O vacancy with added F near the interface of monoclinic HfO₂(001) on amorphous SiO₂, z = 0.6 Å into amorphous SiO₂, with z = 0 at interface 1 by DFT-r2SCAN (remark: one site in one model; a metastable level in HSE06; includes a wider rearrangement of the stack; its depth differs with its charge; the same calculation in HSE06 missed its lab check) -> (0/-1) charge transition level above the VBM of monoclinic HfO₂ 4.00 eV